We ran DFT (PBEsol) on PtCo₄Pd in No. 10 and found that its magnetic moment per atom is 1.24 μ_B/atom. When Zr₂TaMo₃ in No. 10 is calculated with SevenNet-0 (machine-learned potential), the frequency of the lowest Γ-point optical mode (negative values denote imaginary frequencies) is 54.66 cm^-1. When Cd₄BeS₄Se in No. 160 is calculated with r2SCAN meta-GGA, the reciprocal of the direction-averaged inverse hole effective mass is 0.429 m₀. Experimentally, Ge2Se3 (amorphous) has an optical gap of 1.8 eV. We ran r2SCAN meta-GGA on Ge₂Se₃ in No. 148 and found that its calculated energy band gap is 0.00 eV. We ran PET-MAD-S 1.6 (machine-learned potential) on Al₃AsSb₂ in No. 164 (remark: without LO-TO splitting) and found that its highest Γ-point phonon frequency is 270 cm^-1. When MgIn₃O in No. 221 is calculated with DFT (PBEsol), the calculated energy band gap is 0.00 eV. As measured, CsNO2 (Pm-3m) has a formation enthalpy of -85 kcal/mol (298 K). When CsNO₂ in No. 5 is calculated with DFT (PBEsol), the E_form is -1.03 eV/atom. When ordered Ti₀.₅Zr₀.₅Cu in No. 99 is calculated with r2SCAN meta-GGA, the frequency of the lowest Γ-point optical mode (negative values denote imaginary frequencies) is 152.2 cm^-1. When Sc2PtAg in P4/mmm is calculated with LDA (VWN), the average v_F is 4.820 10⁵ m/s. We ran DFT-LDA on Ni₆In₅Sn in No. 155 and found that its DOS near E_F (about ±0.4 eV) is 0.552 states/eV per atom. We ran PET-OMAD-S (machine-learned potential) on Pt9CdIn2 in P-3m1 and found that its bulk elastic modulus is 198 GPa. When ordered Mg₀.₂Hg₀.₈S₀.₂Te₀.₈ in No. 119 is calculated with DFT (PBEsol), the second-order elastic constant C44 is 17.11 GPa, the Poisson's ratio from the Hill-averaged bulk and shear moduli is 0.364, the longitudinal sound velocity v_l (polycrystalline) is 2.927 km/s, the polycrystalline shear wave velocity is 1.352 km/s and the Debye temperature Θ_D from the average sound velocity is 142.4 K.